Simulation summary

When the reaction Ru(PhEt)(chd)* + O* → Ru(PhEt)* + cyclo[CH(O)CH2CH2CHCHCH]* on Ru(10-15) (PhEt: ethylbenzene, chd: 1,3-cyclohexadiene) is calculated with rev-vdW-DF2 (remark: the barrier may be far too high, as the path may not begin at the reactant's lowest pose; the path may not begin at the reactant's pose; DFT didn't follow the whole path), the transition-state Ru–C bond length for the bond being broken is 2.19 Å, the d(C–O) at the transition state for the incipient bond is 2.70 Å, the absolute value of the transition-state imaginary frequency, frozen slab is 283 cm-1, the net adsorbate charge at the transition state from Bader analysis is -1.26 e and the zero-point energy contribution to the forward activation barrier is -0.07 eV.